Simulation summary

| Compound | Case | Functional | Remark | Result |
|---|---|---|---|---|
| a Si dangling bond (backed by three O) with added S near the interface of SiO2 on Si(110) | 4.3 Å into the amorphous SiO2 from interface 2 | HSE06 hybrid DFT | one site in one model; this method missed its lab check | isotropic S-33 hyperfine coupling of the atom with the most spin (charge state 0) 14.0 MHz |
| sulfur on the oxygen site near the a-HfO2/1L-MoS2 interface | 0.9 Å into the amorphous HfO2 from interface 2, at a site bonded to 3 Hf | HSE06+D3(BJ) | one site in one model; this method missed its lab check | isotropic S-33 hyperfine coupling of the atom with the most spin (charge state +1) 84.0 MHz |